Computed values

When the (100) facet of SiS$_{2}$ (silicon disulfide) (space group #33) (11.7 Å thick layer) is calculated with HSE06, the calculated E$_{g}$ is 2.34 eV.
We ran PBEsol on the (100) facet of NbCrTe$_{5}$ (space group #11) (8.8 Å thick layer) and found that its calculated E$_{g}$ is 0.00 eV.
We ran r2SCAN on the (11-20) surface of FePtPdNi (space group R3m) (8.0 Å film) and found that its calculated E$_{g}$ is 0.00 eV.
We ran HSE06 on the (001) surface of TiNiAl2 (space group Cmcm) (12.5 Å film) and found that its calculated E$_{g}$ is 0.00 eV.
We ran LDA on the (110) surface of MgWRh2 (space group P4/mmm) (4.0 Å film) and found that its calculated E$_{g}$ is 0.00 eV.
We ran r2SCAN on TiMoCo$_{6}$ (space group #25) (remark: doubtful) and found that its calculated E$_{g}$ is 0.00 eV.
When a nanosheet of TaSSe (space group #160) (4 monolayers) is calculated with LDA, the calculated E$_{g}$ is 0.00 eV. As measured, bulk TaSSe (phase not stated) has a band gap of 0 eV (a metal, no gap).
When SrMgPd2 (space group R-3m) is calculated with N12, the calculated E$_{g}$ is 0.00 eV.